Formula & Space group & Case & Method & Remark & Ionization potential [eV] \\
\hline
pseudo-scheelite CsO₄I(0 0 1) surface & - & slab thickness = 7.2 Å & DFT-HSE06 & - & 8.62 \\
monoclinic Zr₂SSeTe₂ & Pm, no. 6 & sheet, thickness of 3 layers & HSE06+D3(BJ) & - & 5.08 \\
orthorhombic Sc₂Se(1 0 0) surface & Pnma, no. 62 & slab thickness = 3.6 Å & DFT-HSE06 & - & 3.49 \\
MoGaO4 & I41md & (110) surface, 6.9 Å film & DFT-r2SCAN & - & 5.38 \\
orthorhombic Sc₂S₂Te(0 1 0) surface & Immm, no. 71 & slab thickness = 12.6 Å & EV93 & - & 5.07 \\
tetragonal ordered Sc₀.₅Al₀.₅N(1 0 1) surface & P4/nmm, no. 129 & slab thickness = 11.5 Å & DFT-PBEsol & - & 3.12 \\
rhombohedral Cd₂Zn₂Se₃Te(11-20) surface & R3m, no. 160 & slab thickness = 10.5 Å & DFT-HSE06 & - & 5.98 \\
CdZn4S5 & Imm2 & (100) surface, 5.8 Å film & DFT-r2SCAN & - & 6.22 \\
RbUAuTe3 & Cmcm & (110) surface, 8.3 Å film & DFT-r2SCAN & - & 4.58 \\
BeCd2SeTe2 & I-4m2 & (100) surface, 4.2 Å film & rev-vdW-DF2 & - & 5.31 \\
KInSbH & R3m & (11-20) surface, 6.8 Å film & DFT-r2SCAN & - & 3.95 \\
monoclinic BiSb₃Se₄Te₂ & Cm, no. 8 & sheet, thickness of 3 layers & r2SCAN+D3(BJ) & doubtful & 5.50 \\
orthorhombic Sc₂InN₃(0 0 1) surface & Cmcm, no. 63 & slab thickness = 6.8 Å & r2SCAN+D3(BJ)-ATM & - & 4.25 \\
trigonal KMnVF₆(11-20) surface & P312, no. 149 & slab thickness = 5.5 Å & HISS & - & 7.51 \\
hexagonal FrLuS₂(11-20) surface & P6₃/mmc, no. 194 & slab thickness = 6.0 Å & HSE12 & - & 4.42 \\
monoclinic Ag₂Sn₃Se₈(1 1 0) surface & C2/m, no. 12 & slab thickness = 13.0 Å & HISS & - & 6.06 \\
orthorhombic Sn₂InSbSe₅ & Cmc2₁, no. 36 & sheet, thickness of 2 layers & DFT (LDA) & - & 4.67 \\
trigonal Li₂PdBr₆ & P-31m, no. 162 & sheet, thickness of 2 layers & r2SCAN+D3(BJ) & - & 7.40 \\
rhombohedral KIrS₂(11-20) surface & R3m, no. 160 & slab thickness = 9.2 Å & DFT-r2SCAN & - & 3.48 \\
CaMgS2 & Cmcm & (001) surface, 13.7 Å film & HISS & - & 6.10 \\
cubic LiCaCoH₆(1 1 0) surface & F-43m, no. 216 & slab thickness = 4.7 Å & DFT-HSE06 & - & 6.42 \\
ZnWO4 & P21/c & (010) surface, 7.0 Å film & DFT-r2SCAN & - & 7.60 \\
pyrite PtN₂(0 0 1) surface & - & slab thickness = 4.8 Å & DFT-r2SCAN & doubtful: the cell's symmetry or starting geometry may have kept it from a lower structure & 5.07 \\
Pd2SeS3 & P21 & (100) surface, 5.8 Å film & DFT-r2SCAN & - & 5.52 \\